DFT results

HSE06@PBE predicts that a nanosheet of Pb$_{4}$S$_{3}$O has a computed band gap of 1.5 eV.

MACE-MPA-0 (machine-learned potential) predicts that WAlN$_{2}$ in P3m1, No. 156 has a polycrystalline shear modulus in the Voigt-Reuss-Hill approximation of 73.43 GPa, a Young's modulus E in the Hill approximation of 199.1 GPa, an elastic constant C$_{11}$ of 345.9 GPa, an elastic constant C$_{12}$ of 195.1 GPa, an elastic constant C$_{13}$ of 170.2 GPa and an elastic constant C$_{33}$ of 310.0 GPa.